Calculated properties

At the PBEsol level, a sheet of CdNiCl4 shows an E_vac − E_CBM of 5.58 eV.